DFT results

formula  space group  system  experiment  functional  remark  result
rock-salt BaO  Fm-3m  (110) surface, 11.7 Å film  bulk BaO (NaCl type, Fm-3m): smallest direct gap 3.98 eV (single crystal, 2 K, direct gap at X point)  HSE06@PBE  -  computed direct band gap 3.035 eV
HfNbO₄  P-4m2, tetragonal  -  -  PBEsol  -  lattice parameter a 3.543 Å; c 5.037 Å; mass per unit volume 8.810 g cm⁻³; average nearest-neighbour interatomic distance 2.048 Å; average bond length from Hf to its 4 closest atoms 2.058 Å
SnGe  Pmma  -  -  PBE+D3(BJ)  doubtful  density of states within about 0.2 eV of the Fermi energy 0.096 states/eV per atom
NiFe  Fmmm  Cu replacing Ni (Cu$_{\mathrm{Ni}}$) (next to 7 Fe and 5 Ni), 12.5% Cu doping  -  PBEsol  -  density of states within about 0.4 eV of the Fermi energy 0.934 states/eV per atom; spin polarization around the Fermi energy -32.66 %; total spin moment per cell 24.24 μ_B; largest local magnetic moment (spin contribution) 2.584 μ_B